Formula, System, Functional, Harmonic vibrational frequency shift on substituting ¹³C for the defect's ¹²C [cm-1], Isotope shift of the harmonic wavenumber (³⁷Cl in place of ³⁵Cl at the defect's Cl) [cm-1], Change in harmonic wavenumber when one silicon-28 atom 2.04 Å from the defect's chlorine is replaced by silicon-30 [cm-1]
diamond cubic Si, "Cl interstitial defect paired with a substitutional C dopant, charge -1, Cs but nearly C3v symmetry, local vibrational mode: the 3rd highest of 3, mainly a stretch of Si-Cl", r2SCAN, -0.9, -8.2, -6.8